DFT results

HSE06 hybrid DFT predicts that a vacancy of Al in θ-Al2O3 [C2/m] (charge +1, spin 1, on the Al site with 4 O at a mean 1.77 Å, about C1 symmetry, nucleus: O with 2 Al at 1.89 to 1.90 Å, with the most spin) (remark: the state is in doubt) has a principal ¹⁷O hyperfine value (smallest in size) of 42.8 MHz, a principal ¹⁷O hyperfine value (middle in size) of 43.4 MHz, a principal ¹⁷O hyperfine value (largest in size) of -157 MHz and a core-polarization part of the isotropic ¹⁷O hyperfine coupling of 55.9 MHz.